First-principles data

Ag3I2ClBr6 [C2/m]; DFT-LDA (remark: doubtful: it includes the strain energy of another functional's geometry); energy of mixing from AgIBr2 and AgClBr2 in the C2/m structure: 5.048 meV/atom